DFT results

Q: What does r2SCAN on HSE06 geometries give for a pair made of an Y-on-Al substitution and a Ge-on-Al substitution in α-Al2O3 (charge 0, spin 1/2, about C3 symmetry, nucleus: Al with 6 O at 1.84 to 1.99 Å, 3.49 Å from the atom with the most spin, mean of 3 alike) (remark: this charge is never the stable one)?
A: The ²⁷Al nuclear quadrupole coupling constant (NQCC) is -3.18 MHz and the atomic spin population (Voronoi partitioning) is 0.002 electrons.

Q: What does r2SCAN on HSE06 geometries give for a pair made of a Si-on-Al substitution and a B-on-Al substitution in wurtzite AlN (charge 0, spin 1/2, about C1 symmetry, nucleus: Al with 4 N at 1.88 to 1.94 Å and 1 B at 2.46 Å, 2.46 Å from the atom with the most spin)?
A: The ²⁷Al nuclear quadrupole coupling constant (NQCC) is -2.04 MHz and the atomic spin population (Voronoi partitioning) is 0.068 electrons.